Calculated properties

[r2SCAN+rVV10] single Pt adatom on the Os(0001) surface: shortest distance to an Os atom at the most stable adsorption site = 2.53 Å, adatom height at the lowest-energy site, relative to the outermost atom of the clean surface = 1.92 Å, Bader charge q in the most favorable site = -0.36 e, absolute Hirshfeld spin moment of the adatom at its most stable site = 0.00 μB, ΔE_hcp-fcc = -0.246 eV